Simulation summary

Compound, Case, Method, Remark, 0 K dissociation energy [eV]
the gas-phase dissociation Rh(C5Me5)(cod)⁺ → Rh(C5Me5)⁺ + cod, "cod: 1,5-cyclooctadiene", ωB97M-V//ωB97X-D3(BJ), not checked against measurements, 3.24